Simulation summary

At the rev-vdW-DF2 level, the reaction cyclo[CH2CHCHCHCHCH]* → C6H6* + H* on Si/Ti-terminated C54-TiSi2(131) (axes a < b < c) (remark: this method missed its lab check) shows an activation energy (E$_a$) relative to the adsorbed reactant state of 0.70 eV.
According to RPBE//rev-vdW-DF2, the reaction Al(N(CH3)2)2Cl* → Al(N(CH3)2)Cl* + N(CH3)2* on Al/Cu-terminated η2-CuAl(001) (axes b < c < a) (remark: the barrier may be too low, as DFT didn't follow the whole path) has an activation energy (E$_a$) relative to the adsorbed reactant state of 0.95 eV and a transition-state level on the energy profile, with the gas-phase reactant as zero of -0.65 eV.
At the RPBE//rev-vdW-DF2 level, the reaction HfCp2(NH)Cl2* → Hf(HCl)Cp2NCl* on Hf/N-terminated HfN(100) (remark: the path's real top is probably higher; probably too high; only an estimate, as no saddle converged) shows an activation energy (E$_a$) relative to the adsorbed reactant state of 3.31 eV.
According to optB88-vdW//rev-vdW-DF2, the reaction Ir(hfac)(CO)2* → Ir(CO)2* + hfac* on Ir(111) precovered with 5.6 NH per nm² (1.61 nm² cell, hfac: hexafluoroacetylacetonate) (remark: the same calculation in rev-vdW-DF2 missed its lab check on clean surfaces' barriers; the layer rearranges into a lower form than its reference; the layer has a lower arrangement that the search missed; the barrier may be too high, as the path starts above the reactants' lowest state; counts from the reactant's rearranged layer; the top may be too high, as its layer is in a higher form than the reactant's; the search may have missed a lower arrangement of the layer) has an activation energy (E$_a$) relative to the adsorbed reactant state of 1.73 eV.
At the optB88-vdW//rev-vdW-DF2 level, the dissociation of SiHI$_3$* into SiI$_3$* and H* on the Si-terminated HfSi(210) surface (lattice parameters b < c < a) (remark: the same calculation in rev-vdW-DF2 missed its lab check; an adsorbate has partly split; it probably has a faster way to split; only an estimate, as no saddle converged; further bonds break past the saddle) shows an activation energy (E$_a$) relative to the adsorbed reactant state of 0.97 eV.
According to rev-vdW-DF2, the surface dissociation step CH$_3$CH(CH$_3$)NC(CH$_2$)NCH(CH$_3$)CH$_3$* + * → CH$_3$CH(CH$_3$)NC(CH)NCH(CH$_3$)CH$_3$* + H* on Co/Si-terminated CoSi$_2$(110) (remark: this method missed its lab check) has an activation energy (E$_a$) relative to the adsorbed reactant state of 0.69 eV.
At the optB88-vdW//rev-vdW-DF2 level, H transfer to the surface (SiH$_3$Cl* → SiH$_2$Cl* + H*) on the Si-terminated (112) slab of tetragonal WSi$_2$ with a preadsorbed Cl layer of 8.0 atoms nm⁻² (surface cell area 1.24 nm²) (remark: the same calculation in rev-vdW-DF2 missed its lab check on clean surfaces' barriers; the surface itself rearranges; the layer has a lower arrangement that the search missed; the layer rearranges into a higher form than its reference, and a lower one may exist; may include a further rebuilding of the surface) shows an activation energy (E$_a$) relative to the adsorbed reactant state of 1.42 eV.
According to RPBE//rev-vdW-DF2, the reaction Rh(EtCp)(chd)* → Rh(chd)* + (EtCp)* on Rh(111) precovered with 1.3 (EtCp) per nm² (1.57 nm² cell, chd: 1,3-cyclohexadiene) (remark: the path may rise further; only an estimate, as no saddle converged; the reactant is unbound in this method, so this means little) has an activation energy (E$_a$) relative to the adsorbed reactant state of 0.82 eV.
At the r²SCAN+rVV10//rev-vdW-DF2 level, the reaction Ni(CH3CH(CH2)CH3)Cl* → Ni(CH3C(CH2)CH3)Cl* + H* on Al-terminated Ni2Al3(10-11) (remark: the same calculation in rev-vdW-DF2 missed its lab check; the barrier may be too low, as DFT didn't follow the whole path) shows an activation energy (E$_a$) relative to the adsorbed reactant state of 0.24 eV.
According to rev-vdW-DF2, CH$_3$CH$_2$I(a) → CH$_2$CH$_2$I(a) + H(a) on Ru(0001) precovered with 2.9 trimethylenemethane/nm² (1.02 nm² cell, tmm: trimethylenemethane) (remark: this method missed its lab check on clean surfaces' barriers; further bonds break past the saddle) has an activation energy (E$_a$) relative to the adsorbed reactant state of 0.87 eV and a transition-state level on the energy profile, with the gas-phase reactant as zero of 0.51 eV.
According to RPBE//rev-vdW-DF2, the reaction Mo(CH2CHCH2)Cp(CO)2* → Mo(CH2CHCH2)Cp(CO)* + CO* on Mo(321) precovered with 6.6 CO per nm² (1.67 nm² cell) (remark: an adsorbate's ring lies on the surface, and has nearly left its metal; the saddle has no imaginary mode on a rigid slab; the saddle is mainly another motion than the bond's breaking) has an activation energy (E$_a$) relative to the adsorbed reactant state of 0.13 eV.
At the RPBE//rev-vdW-DF2 level, SiH$_3$N(CH$_3$)$_2$* → SiH$_2$N(CH$_3$)$_2$* + H* (MnP-type RhSi(011), b < a < c, Si-terminated, precovered with 12.6 Si nm⁻²) (surface cell area 1.58 nm²) (remark: the search may have missed a lower arrangement of the layer; the reactant is unbound in this method, so this means little) shows an activation energy (E$_a$) relative to the adsorbed reactant state of 0.47 eV.
At the RPBE//rev-vdW-DF2 level, the surface reaction SiH$_3$N(CH$_3$)$_2$(a) → N(CH$_3$)$_2$(a) + SiH$_3$(a) on NiSi(010) terminated by both Ni and Si atoms (cell with b < a < c) shows an activation energy (E$_a$) relative to the adsorbed reactant state of 0.31 eV and a transition-state level on the energy profile, with the gas-phase reactant as zero of -0.09 eV.
At the optB88-vdW//rev-vdW-DF2 level, the reaction TiCpCl3* → TiCl3* + (Cp)* on Al-terminated γ-TiAl(110) precovered with 7.3 CH3 per nm² (surface cell area 1.37 nm²) (remark: the same calculation in rev-vdW-DF2 missed its lab check on clean surfaces' barriers; the surface itself rearranges; the layer rearranges into a lower form than its reference; the saddle has no imaginary mode on a rigid slab; the program warned about an electronic state; counts from the reactant's rearranged layer; a lower path may have been missed; DFT didn't follow the whole path) shows an activation energy (E$_a$) relative to the adsorbed reactant state of 1.74 eV.
According to r²SCAN+rVV10//rev-vdW-DF2, the surface step Al(CH$_3$)$_2$Cl(ads) → Al(CH$_3$)Cl(ads) + CH$_3$(ads) on Al/Rh-terminated RhAl(110) with a preadsorbed Cl coverage of 5.9 nm⁻² (surface cell area 1.01 nm²) (remark: the same calculation in rev-vdW-DF2 missed its lab check on clean surfaces' barriers; the layer rearranges into a higher form than its reference, and a lower one may exist; an adsorbed state may be short-lived; the barrier may be too high, as the path starts above the reactants' lowest state) has an activation energy (E$_a$) relative to the adsorbed reactant state of 0.58 eV.
At the RPBE//rev-vdW-DF2 level, the reaction Al(N(CH$_3$)$_2$)2(EtCp)* → Al(N(CH$_3$)$_2$)(EtCp)* + N(CH$_3$)$_2$* on Al-terminated RuAl(100) (remark: an adsorbate's ring lies on the surface, and has nearly left its metal) shows an activation energy (E$_a$) relative to the adsorbed reactant state of 0.68 eV.